| compound | symmetry | system | method | lattice constant a [Å] | density [g/cm³] | mean distance to the nearest neighbour [Å] | shortest distance from B to its first shell of neighbours [Å] | longest distance from B to its first shell of neighbours [Å] | change in volume [%] |
|---|---|---|---|---|---|---|---|---|---|
| AlB3N4 | P-43m | at 16 GPa | r2SCAN | 3.766 | 3.589 | 1.614 | 1.595 | 1.595 | -4.447 |